First-principles data

formula & space group & system & theory & remark & result \\
\hline
ordered GeS$_{0.5}$Te$_{0.5}$ & Pmc2$_{1}$ & isolated sheet, layer number N = 1 & HISS & - & calculated electronic band gap 1.51 eV \\
calcium metastannate & R-3 & tin-site iridium, sublattice concentration 1/8 & HLE17 & - & net spin magnetisation per cell 1 μB; maximum local spin moment 0.658 μB \\
Pb$_{4}$MgSe$_{5}$ (lead magnesium selenide) & I4 & - & PET-MAD-S 1.6 (machine-learned potential) & - & shear modulus (VRH average) 22.66 GPa; VRH Young's modulus 58.01 GPa; elastic modulus C$_{11}$ 98.03 GPa; elastic modulus C$_{12}$ 25.76 GPa; elastic modulus C$_{13}$ 15.50 GPa; elastic modulus C$_{33}$ 88.11 GPa \\
KScS$_{2}$ (potassium scandium sulfide) & R-3m & (11-20) face, 3.8-Å-thick slab & HSE06 & - & calculated electronic band gap 3.89 eV \\
Ca-Au-Zn compound CaAu$_{3}$Zn$_{3}$ & P6$_{3}$/m & - & r²SCAN & doubtful & average DOS within approximately ±0.4 eV of the Fermi level 0.244 states/eV per atom \\
Rb$_{2}$NiSb$_{2}$ (rubidium nickel antimonide) & - & (100) slab, thickness ≈ 7 Å, indices referred to the ordered cell, As substituted for the outermost Sb & HSE06 & - & electron affinity 1.00 eV \\
InGa$_{3}$As$_{3}$Sb & P3m1 & - & HSE06 & - & calculated E$_{gap}$ (HOMO-LUMO) 0.175 eV \\
ZnSb$_{2}$Te & R3m & neutral zinc on the tellurium site, 28-site supercell, all Δμ = 0 relative to the elemental phases & PET-MAD-S 1.6+D3(BJ) (machine-learned potential) & - & formation energy E$_{f}$ 2.95 eV \\
ordered Zr$_{2.5}$Ti$_{2.5}$Ge$_{3}$ & Amm2 & germanium-site arsenic (site 1 of 4), sublattice concentration 1/12 & HSE06 & - & average DOS within approximately ±0.4 eV of the Fermi level 0.419 states/eV per atom \\
IrCu2Al3 & P4/mmm & neutral Al-on-Cu antisite, 24-atom cell, from the pure elements & HSE06 & doubtful: it includes the strain energy of another functional's geometry & formation energy E$_{f}$ 1.37 eV \\
KSrRhH6 & F-43m & (110) surface, 10.8 Å film & rev-vdW-DF2 & - & ionisation energy 5.05 eV \\
La-Rh compound La$_{4}$Rh$_{3}$ & I-43d & neutral lanthanum on the rhodium site, in the lanthanum-rich limit, using a cell of 28 atoms & PET-OMAD-S (machine-learned potential) & - & formation energy E$_{f}$ 0.53 eV \\
AcCuTeO6 & P312 & neutral O vacancy, 27-atom cell & v2-sregTM & - & net spin magnetisation per cell 3.996 μB; maximum local spin moment 0.964 μB \\
ordered In$_{0.4}$Al$_{0.6}$Sb(100) surface & I-4m2 & 4.5-Å-thick slab & HSE06 & - & calculated smallest direct gap 1.789 eV \\
Sr-Mg-In compound SrMg$_{5}$In$_{6}$ & Cmmm & (010) face, 14.2-Å-thick slab & HSE06 & - & calculated electronic band gap 0.00 eV \\
CGSe & I-42m & - & r²SCAN & - & elastic modulus C$_{11}$ 57.98 GPa; elastic modulus C$_{12}$ 43.98 GPa; elastic modulus C$_{13}$ 13.62 GPa; elastic modulus C$_{33}$ 36.99 GPa; elastic modulus C$_{44}$ -0.67 GPa \\